Within r²SCAN with spin-orbit coupling in second variation, La5 Mn3 N8 [Pmmm] is found to have an orbital moment of the most magnetic atom in r2SCAN of -0.010 μB.
Hf1 Te2 [R-3m] was studied in rev-vdW-DF2, where its net moment equals 0.0 μB/atom.